{"compound": "interstitial O near the interface of Al2O3 on cation-terminated In0.5Ga0.5As(001)", "system": "0.7 Å into the In0.5Ga0.5As from interface 2, the lower cation-terminated (001) face of In0.5Ga0.5As against Al2O3, bonded to 1 As + 1 In at charge +2, bonded to 1 Al + 1 Ga + 1 In at charge -2", "method": "HSE", "remark": "one site in one model; a metastable level; includes a wider rearrangement of the stack; the defect moves or rebonds away from this site; not converged with the cell's size; a charge may be bound only by the small cell; its depth differs with its charge; this method missed its lab check", "transition level above valence band of In0.5Ga0.5As (-1/-2) [eV]": 0.06, "transition level below conduction band of In0.5Ga0.5As (-1/-2) [eV]": 0.46, "transition level above valence band of amorphous Al2O3 (-1/-2) [eV]": 1.99, "transition level below conduction band of amorphous Al2O3 (-1/-2) [eV]": 3.45}